Simulation summary

r²SCAN run on ThSiSe [I4/mmm] finished: interband contribution to ε2 at 3 eV = 15, interband contribution to ε2 at 5 eV = 11
r²SCAN run on DyIr2Si2 [I4/mmm] finished: interband contribution to ε2 at 0.5 eV = 21, interband contribution to ε2 at 0.75 eV = 23, interband contribution to ε2 at 1 eV = 23, interband contribution to ε2 at 1.25 eV = 27, interband contribution to ε2 at 1.5 eV = 18, interband contribution to ε2 at 2 eV = 15
r²SCAN run on Hf6ZnAl2 [P-62m] finished: interband contribution to ε2 at 0.5 eV = 36, interband contribution to ε2 at 0.75 eV = 21, interband contribution to ε2 at 1 eV = 19, interband contribution to ε2 at 1.25 eV = 20, interband contribution to ε2 at 1.5 eV = 21, interband contribution to ε2 at 2 eV = 23
r²SCAN run on Zr6N [P-31m] finished: interband contribution to ε2 at 0.5 eV = 59, interband contribution to ε2 at 0.75 eV = 54, interband contribution to ε2 at 1 eV = 41, interband contribution to ε2 at 1.25 eV = 34, interband contribution to ε2 at 1.5 eV = 32, interband contribution to ε2 at 2 eV = 24
r²SCAN run on Zr4GaC3 [P63/mmc] finished: interband contribution to ε2 at 0.5 eV = 33, interband contribution to ε2 at 0.75 eV = 27, interband contribution to ε2 at 1 eV = 25, interband contribution to ε2 at 1.25 eV = 20, interband contribution to ε2 at 1.5 eV = 21, interband contribution to ε2 at 2 eV = 17
r²SCAN run on La2Pd4Ga5 [Fmmm] finished: interband contribution to ε2 at 3 eV = 11, interband contribution to ε2 at 5 eV = 8.6
r²SCAN run on LuCuIn [P-62m] finished: interband contribution to ε2 at 3 eV = 13, interband contribution to ε2 at 5 eV = 6.0
r²SCAN run on YbPtSi [Pnma] finished: interband contribution to ε2 at 0.5 eV = 73, interband contribution to ε2 at 0.75 eV = 55, interband contribution to ε2 at 1 eV = 42, interband contribution to ε2 at 1.25 eV = 23, interband contribution to ε2 at 1.5 eV = 17, interband contribution to ε2 at 2 eV = 12
r²SCAN run on La6CO5 [C2/m] finished: interband contribution to ε2 at 3 eV = 1.9, interband contribution to ε2 at 5 eV = 1.7
r²SCAN run on V6Mo5Pd [Immm] finished: interband contribution to ε2 at 0.5 eV = 141, interband contribution to ε2 at 0.75 eV = 87, interband contribution to ε2 at 1 eV = 77, interband contribution to ε2 at 1.25 eV = 57, interband contribution to ε2 at 1.5 eV = 41, interband contribution to ε2 at 2 eV = 30
r²SCAN run on NbCoCuAl [F-43m] finished: interband contribution to ε2 at 0.5 eV = 46, interband contribution to ε2 at 0.75 eV = 29, interband contribution to ε2 at 1 eV = 52, interband contribution to ε2 at 1.25 eV = 49, interband contribution to ε2 at 1.5 eV = 36, interband contribution to ε2 at 2 eV = 24
r²SCAN run on Sc2FeZn3 [R-3m] finished: interband contribution to ε2 at 3 eV = 10, interband contribution to ε2 at 5 eV = 7.2
r²SCAN run on Au4BiSb [F-43m] finished: interband contribution to ε2 at 3 eV = 28, interband contribution to ε2 at 5 eV = 6.1
r²SCAN run on CaMgGa2Al2 [P-3m1] finished: interband contribution to ε2 at 3 eV = 13, interband contribution to ε2 at 5 eV = 5.9
r²SCAN run on Ba3Cu4Al4 [I-43m] finished: interband contribution to ε2 at 3 eV = 12, interband contribution to ε2 at 5 eV = 3.5
r²SCAN run on Cu6MgO8 [Fm-3m] finished: interband contribution to ε2 at 3 eV = 6.9, interband contribution to ε2 at 5 eV = 2.7
r²SCAN run on BaNiGa4 [Pmma] finished: interband contribution to ε2 at 3 eV = 15, interband contribution to ε2 at 5 eV = 8.0
r²SCAN run on AuSn3 [I4/mmm] finished: interband contribution to ε2 at 3 eV = 6.8, interband contribution to ε2 at 5 eV = 3.7
r2SCAN+rVV10 run on BiCrSe2 [R-3m] finished: interband contribution to ε2 at 3 eV = 13, interband contribution to ε2 at 5 eV = 7.1
r²SCAN run on Ba3O2F [Immm] finished: interband contribution to ε2 at 3 eV = 0.15, interband contribution to ε2 at 5 eV = 1.6
r²SCAN run on ZrNi2Si2 [I4/mmm] finished: interband contribution to ε2 at 0.5 eV = 35, interband contribution to ε2 at 0.75 eV = 23, interband contribution to ε2 at 1 eV = 17, interband contribution to ε2 at 1.25 eV = 14, interband contribution to ε2 at 1.5 eV = 11, interband contribution to ε2 at 2 eV = 15
r²SCAN run on Cs7Au5H2 [Immm] finished: interband contribution to ε2 at 3 eV = 0.49, interband contribution to ε2 at 5 eV = 4.2
r²SCAN run on Y5AgGa2 [I4/mcm] finished: interband contribution to ε2 at 0.5 eV = 82, interband contribution to ε2 at 0.75 eV = 46, interband contribution to ε2 at 1 eV = 36, interband contribution to ε2 at 1.25 eV = 30, interband contribution to ε2 at 1.5 eV = 27, interband contribution to ε2 at 2 eV = 10
r²SCAN run on Hf3Zr7Ga3Sb3 [P-62m] finished: interband contribution to ε2 at 3 eV = 11, interband contribution to ε2 at 5 eV = 11